MnPd2O6 (P-31m), sheet, 1 layer | HSE12 | ionization energy 9.76 eV
(101̄0)-oriented Cd₅ZnS₂Se₄ surface (No. 157), 12.6-Å-thick slab | DFT-PBEsol | ionization energy 5.80 eV
(112̄0)-oriented Hf₂N₂Se surface (No. 194), 7.2-Å-thick slab | MS-PBEl | ionization energy 5.99 eV
Y₂Sc₂AlN₅ (yttrium scandium aluminum nitride) (No. 12), (100) face, 18.8-Å-thick slab | DFT-PBEsol | ionization energy 2.87 eV
KAuCl2 (C2/m), (100) surface, 16.3 Å film | DFT (LDA) | ionization energy 6.65 eV
SrS₂O₆ (strontium dithionate), Cl dopant on a S site in a sheet, 12.5% Cl substitution | hybrid DFT (HSE06) (remark: doubtful) | ionization energy 6.96 eV
(100)-oriented layered perovskite potassium tetrafluorozincate surface, 10.2-Å-thick slab | hybrid DFT (HSE06) | ionization energy 7.24 eV
CrTe₂I (No. 12), ultrathin sheet, number of layers: 1 | r2SCAN+rVV10 | ionization energy 5.48 eV
WMoS₃Se, neutral vacant Se site in a sheet, simulation box of 36 atoms | mTASK (remark: doubtful) | ionization energy 5.82 eV
MnSnS₄ (manganese tin sulfide) (No. 10), ultrathin sheet, number of layers: 2 | hybrid DFT (HSE06) | ionization energy 6.61 eV
In4NP3 (P3m1), (11-20) surface, 6.0 Å film | BEEF-vdW | ionization energy 5.43 eV
(110)-oriented monoclinic aluminum niobate surface (No. 12), 7.2-Å-thick slab | rVV10 | ionization energy 7.22 eV